Calculated properties

- w-AlN, oxygen–silicon complex (O<sub>N</sub>–Si<sub>Al</sub>), charge -1, spin 1/2, about Cs symmetry, nucleus: N with 4 Al at 1.88 to 1.90 Å, 3.62 Å from the atom with the most spin, mean of 2 alike: r²SCAN on HSE06 geometries (remark: in a test radical the isotropic part was over 25% off the all-electron value) isotropic part of the nitrogen-14 hyperfine tensor 19.3 MHz, ¹⁴N anisotropic hyperfine constant b (A∥ = a + 2b) 1.32 MHz